First-principles data

| crystal | space group | case | functional | remark | result |
|---|---|---|---|---|---|
| tetragonal TcSr2O4 | I4/mmm | (0 0 1) surface, 6.4 Å film | DFT (LDA) | - | DOS within ~0.2 eV of E_F 0.363 states/eV per atom |
| Ti6Bi2P | P-62m | (10-10) surface, 6.3 Å film | AM05 | - | DOS within ~0.2 eV of E_F 1.195 states/eV per atom |
| Y4TaN5 | I4 | - | DFT-PBEsol | - | DOS within ~0.2 eV of E_F 0.230 states/eV per atom; G_H 132.2 GPa; polycrystalline Young's modulus (Hill) 315.6 GPa; elastic modulus C11 404.2 GPa; elastic modulus C12 99.00 GPa; elastic modulus C13 75.25 GPa |
| cubic AuPtCaSr | F-43m | (1 1 0) surface, 5.1 Å film | DFT (LDA) | doubtful | DOS within ~0.2 eV of E_F 0.429 states/eV per atom |
| hexagonal CrMo2VN4 | P-6m2 | - | DFT (LDA) | - | DOS within ~0.2 eV of E_F 0.472 states/eV per atom |
| rhombohedral ZrHfCS | R3m | (11-20) surface, 8.4 Å film | HISS | - | DOS within ~0.2 eV of E_F 0.246 states/eV per atom |
| orthorhombic Ni5Pt6Mo | Immm | (0 0 1) surface, 17.1 Å film | DFT-PBEsol | - | DOS within ~0.2 eV of E_F 1.252 states/eV per atom; spin polarization near the Fermi level -33.26 %; largest atomic spin magnetic moment 0.522 μB |
| YWO4 | Cmmm | (010) surface, 13.8 Å film | DFT-HSE06 | - | DOS within ~0.2 eV of E_F 0.284 states/eV per atom |
| rhombohedral ScMgS2 | R-3m | (11-20) surface, 3.6 Å film | DFT-r2SCAN | - | DOS within ~0.2 eV of E_F 0.842 states/eV per atom |
| orthorhombic InAg2Au3 | Pmmn | (1 0 0) surface, 7.2 Å film | r2SCAN+SOC | doubtful | DOS within ~0.2 eV of E_F 0.305 states/eV per atom |
| orthorhombic Ga4CoIrSc2 | Amm2 | - | DFT-r2SCAN | - | DOS within ~0.2 eV of E_F 0.642 states/eV per atom |
| tetragonal Co2WTi3 | P4/mmm | - | DFT-PBEsol | - | DOS within ~0.2 eV of E_F 0.884 states/eV per atom; G_H 58.65 GPa; polycrystalline Young's modulus (Hill) 159.9 GPa; elastic modulus C11 260.4 GPa; elastic modulus C12 203.8 GPa; elastic modulus C13 129.5 GPa |
| tetragonal RuHf2 | P4/mmm | (1 1 0) surface, 4.5 Å film | vdW-DF3-opt1 | - | DOS within ~0.2 eV of E_F 1.013 states/eV per atom |
| Rh3Ta | - | (0001) film, about 11 Å thick, with Co for the outermost Rh | DFT-r2SCAN | - | DOS within ~0.2 eV of E_F 0.671 states/eV per atom; spin polarization near the Fermi level -54.94 %; largest atomic spin magnetic moment 1.762 μB |
| rhombohedral Ni2CoRu | R-3m | (10-10) surface, 5.9 Å film | DFT-PBEsol | - | DOS within ~0.2 eV of E_F 1.627 states/eV per atom; spin polarization near the Fermi level -40.47 %; largest atomic spin magnetic moment 1.886 μB |
| orthorhombic ZnRh2Y2 | Immm | - | optB86b-vdW | - | DOS within ~0.2 eV of E_F 0.527 states/eV per atom |
| MgZrNi2 | Amm2 | (010) surface, 5.0 Å film | DFT-r2SCAN | - | DOS within ~0.2 eV of E_F 0.847 states/eV per atom |
| L21 AlNi2Ta | - | (1 1 0) surface, 6.3 Å film | DFT (LDA) | - | DOS within ~0.2 eV of E_F 0.942 states/eV per atom |
| tetragonal SnIn2AgSr | I4mm | - | DFT-r2SCAN | - | DOS within ~0.2 eV of E_F 0.202 states/eV per atom |
| NiFeCaAs2 | - | (100) film, about 8 Å thick, with Sb for the outermost As | DFT-r2SCAN | - | DOS within ~0.2 eV of E_F 0.405 states/eV per atom; spin polarization near the Fermi level -2.86 %; largest atomic spin magnetic moment 2.795 μB |
| orthorhombic NiRu2 | Cmcm | (0 0 1) surface, 6.3 Å film | DFT-PBEsol | - | DOS within ~0.2 eV of E_F 1.289 states/eV per atom |
| orthorhombic RuY3Ba | Pmma | - | r2SCAN+SOC | - | DOS within ~0.2 eV of E_F 0.865 states/eV per atom |
| Mg3Y4Bi | R-3m | - | BEEF-vdW | - | DOS within ~0.2 eV of E_F 0.789 states/eV per atom |
| tetragonal RuCoYGe2 | I-4m2 | - | DFT-HSE06 | - | DOS within ~0.2 eV of E_F 0.318 states/eV per atom |